crystal  space group  system  functional  remark  result
Hf5CN4  C2/m  (110) surface, 6.0 Å film  DFT (r2SCAN)  -  surface energy per unit area 2.84 J m-2
chalcopyrite MgSiP2  I-42d  In substituting for Mg, 1 in 10  hybrid DFT (HSE06)  doubtful: it includes the strain energy of another functional's geometry  energy of substitution 2.00 eV
intermetallic MoRu2Ni(100)  Imm2, orthorhombic  4.1 Å film  DFT (r2SCAN)  -  mean nearest-neighbor separation 2.466 Å; distance between the top and bottom atomic planes of the slab 2.512 Å; closest atom–atom distance 2.441 Å
intermetallic Ba3Au8Sn3  C2/m, monoclinic  -  DFT (PBEsol)  -  ΔEf -0.56 eV atom⁻¹
molybdenum diphosphide(100)  Cmc21, orthorhombic  4.7 Å film  DFT-LDA  doubtful: it includes the strain energy of another functional's geometry  surface energy per unit area 2.68 J m-2
Cu2SiSe3  Cmc21, orthorhombic  -  hybrid DFT (HSE06)  -  cell volume per atom 21.0 Å3/atom
La2YLuO6 (lanthanum yttrium lutetium oxide)  R3, rhombohedral  -  WC  -  cell volume per atom 15.5 Å3/atom
intermetallic NiSn6Bi  C2/m, monoclinic  -  DFT (r2SCAN)  -  unit-cell parameter a 13.92 Å; unit-cell edge length b 9.412 Å; unit cell dimension c 9.681 Å; theoretical density 7.030 g cm⁻³; mean nearest-neighbor separation 2.649 Å; lattice parameter β (conventional cell) 133.1 degrees
Ti2Cu3Si (titanium copper silicide)  P63/mmc, hexagonal  (10-10) facet, 4.2 Å film  DFT (r2SCAN)  doubtful  surface energy per unit area 2.07 J m-2
SnSi11 (tin silicide)  C222, orthorhombic  neutral Sn-on-Si antisite (site 2 of 5), 48-atom cell  r2SCAN0  -  calculated largest energy gap near the Fermi level 1.769 eV; calculated highest occupied to lowest unoccupied eigenvalue gap 1.769 eV
AuAgSb (gold silver antimonide)  F-43m, cubic  (110) facet, 13.6 Å film  hybrid DFT (HSE06)  doubtful: it includes the strain energy of another functional's geometry  surface energy per unit area 0.50 J m-2
LaPtAlSi2 (lanthanum platinum aluminum silicide)  I4mm, tetragonal  (100) facet, 8.7 Å film  DFT (r2SCAN)  -  mean nearest-neighbor separation 2.588 Å; distance between the top and bottom atomic planes of the slab 6.760 Å; closest atom–atom distance 2.336 Å